manganese on Ru sites in the RuAl(110) / Si-terminated 3C-SiC(111) coincidence interface, Γ = 1/1.64 atoms/nm², 13:20 interface supercell, twisted by 16.1°, SiC lattice strained 0.8% and -1.3% by RPBE (remark: the same calculation in r2SCAN missed its lab check; an idealized interface, with no sites tried inside the SiC) => Rice-Wang change in the work of separation per solute atom (negative if embrittling) (solute on the RuAl fracture surface) -0.25 eV
Mo substituted on the Co sublattice at the Si-terminated CoSi2(111) ‖ Ta-terminated WC-type TaN(0001) coincidence interface, Γ = 1/0.86 atoms/nm², 7:12 interface supercell, twisted by 10.9°, TaN lattice strained -2.2% and -2.2% by PBEsol (remark: the same calculation in r2SCAN missed its lab check; an idealized interface, with no sites tried inside the TaN; the conductor would break within itself first) => Rice-Wang change in the work of separation per solute atom (negative if embrittling) (solute on the TaN fracture surface) 2.46 eV
substitutional Co on Mo sites at the (114)[1-10] symmetric tilt grain boundary of C11b-MoSi2, 0.81 nm² per solute atom by r²SCAN (remark: not checked against measurements; the host has moments that may be an artifact; the fracture surfaces are metastable) => Rice-Wang change in the work of separation per solute atom (negative if embrittling) (solute at its most stable site on either fracture surface) -1.15 eV, change in the work of separation per area (solute at its most stable site on either fracture surface) -0.23 J/m², free-surface segregation energy from a substitutional site in bulk MoSi2 (negative if bound) (solute at its most stable site on either fracture surface) -2.89 eV
Cu substituting for Co at the coincidence interface of Si-terminated CoSi2(111) with N-terminated wurtzite AlN(000-1), one solute atom per 1.10 nm², matched at 9:13 surface cells, rotated by 13.9°, AlN strained by 0.7% and 0.7% by PBEsol (remark: the same calculation in r2SCAN missed its lab check; an idealized interface, with no sites tried inside the AlN; the conductor would break within itself first; includes a transfer of charge that parted faces wouldn't have) => Rice-Wang change in the work of separation per solute atom (negative if embrittling) (solute on the AlN fracture surface) 0.41 eV
S at the coincidence boundary between Mo (110) and hexagonal wurtzite AlN (000-1) terminated by N, Γ = 1/0.84 atoms/nm², 6:5 interface supercell, twisted by 19.5°, AlN lattice strained 1.4% and -0.6% by RPBE (remark: the same calculation in r2SCAN missed its lab check; an idealized interface, with no sites tried inside the AlN; includes a transfer of charge that parted faces wouldn't have) => Rice-Wang change in the work of separation per solute atom (negative if embrittling) (solute on the AlN fracture surface) -0.69 eV
Ni at the fcc Al Σ5 (310)[001] symmetric tilt GB, 1.01 nm² per solute atom by r²SCAN (remark: only its sign was checked against measurements; may depend on the cell's size) => Rice-Wang change in the work of separation per solute atom (negative if embrittling) (solute at its most stable site on either fracture surface) 0.77 eV, change in the work of separation per area (solute at its most stable site on either fracture surface) 0.12 J/m²
Ge substituting for Al at the (211) twin boundary in θ-CuAl2, one solute atom per 0.74 nm² by RPBE (remark: not checked against measurements) => Rice-Wang change in the work of separation per solute atom (negative if embrittling) (solute at its most stable site on either fracture surface) -0.40 eV
Ag_Cu at the θ-CuAl2(001)/TiN(001) CSL interface with Al termination of the θ-CuAl2, Γ = 1/0.72 atoms/nm², 1:4 interface supercell, twisted by 0°, TiN lattice strained 0.3% and 0.3% by RPBE (remark: the same calculation in r2SCAN missed its lab check; an idealized interface, with no sites tried inside the TiN) => Rice-Wang change in the work of separation per solute atom (negative if embrittling) (solute on the CuAl2 fracture surface) -0.18 eV
interfacial Mn replacing Al in the CSL-matched Al3Sc(111)/AlN(000-1) interface with N-terminated wurtzite AlN, Γ = 1/1.16 atoms/nm², 4:13 interface supercell, twisted by 13.9°, AlN lattice strained 3.2% and 3.2% by PBEsol (remark: the same calculation in r2SCAN missed its lab check; an idealized interface, with no sites tried inside the AlN; the conductor would break within itself first; the fracture surfaces are metastable) => Rice-Wang change in the work of separation per solute atom (negative if embrittling) (solute on the Al3Sc fracture surface) 0.42 eV
Mn substituting for Si at the coincidence interface of Si-terminated CoSi2(111) with Ru(0001), one solute atom per 0.86 nm², matched at 7:13 surface cells, rotated by 5.2°, Ru strained by 2% and 2% by RPBE (remark: the same calculation in r2SCAN missed its lab check; an idealized interface, with no sites tried inside the Ru; the conductor would break within itself first) => Rice-Wang change in the work of separation per solute atom (negative if embrittling) (solute on the Ru fracture surface) 1.56 eV
Sc at the coincidence-site interface formed by joining Cu(111) to Ru(0001), solute coverage 1 atom per 0.72 nm², 13:12 coincidence cell, 16.1° rotation, Ru strained -2.7% and -2.7% by r²SCAN (remark: this method missed its lab check; an idealized interface, with no sites tried inside the Ru; the conductor would break within itself first) => Rice-Wang change in the work of separation per solute atom (negative if embrittling) (solute on the Cu fracture surface) 0.18 eV, change in the work of separation per area (solute on the Cu fracture surface) 0.04 J/m²
Ta substituting for Co at the coincidence interface of Si-terminated CoSi2(111) with β-Si3N4(0001), Γ = 1/0.49 atoms/nm², 4:1 interface supercell, twisted by 0°, Si3N4 lattice strained -1.2% and -1.2% by RPBE (remark: the same calculation in r2SCAN missed its lab check; an idealized interface, with no sites tried inside the Si3N4; depends on the coverage, as the cell is narrow; the fracture surfaces are metastable) => Rice-Wang change in the work of separation per solute atom (negative if embrittling) (solute on the CoSi2 fracture surface) -0.12 eV
interfacial H in the Ir(111)/N-TaN(0001) coincidence interface (N-terminated TaN, WC structure type), Γ = 1/1.02 atoms/nm², 16:13 interface supercell, twisted by 13.9°, TaN lattice strained 2.7% and 2.7% by r²SCAN (remark: this method missed its lab check; an idealized interface, with no sites tried inside the TaN; the fracture surfaces are metastable) => Rice-Wang change in the work of separation per solute atom (negative if embrittling) (solute on the Ir fracture surface) -0.11 eV, change in the work of separation per area (solute on the Ir fracture surface) -0.02 J/m²
Ar-doped Σ3(110) twist grain boundary in bcc molybdenum, 0.84 nm² per solute atom by r²SCAN (remark: only its sign was checked against measurements) => Rice-Wang change in the work of separation per solute atom (negative if embrittling) (solute left where the cleavage finds it) -6.35 eV, change in the work of separation per area (solute left where the cleavage finds it) -1.21 J/m²
substitutional C on an Si site at the coincidence interface between Pnma NiSi(010) and Ta-terminated WC-type TaN(0001), Γ = 1/1.42 atoms/nm², 5:19 interface supercell, twisted by 7.4°, TaN lattice strained 3.5% and -3% by PBEsol (remark: the same calculation in r2SCAN missed its lab check; an idealized interface, with no sites tried inside the TaN; the conductor would break within itself first) => Rice-Wang change in the work of separation per solute atom (negative if embrittling) (solute on the NiSi fracture surface) 0.23 eV
S substituting for Mo at the coincidence interface of tetragonal MoSi2(110) with TiN(001), one solute atom per 1.06 nm², matched at 6:12 surface cells, rotated by 1.7°, TiN strained by 2.7% and -3.8% by PBEsol (remark: the same calculation in r2SCAN missed its lab check; an idealized interface, with no sites tried inside the TiN) => Rice-Wang change in the work of separation per solute atom (negative if embrittling) (solute on the TiN fracture surface) -0.46 eV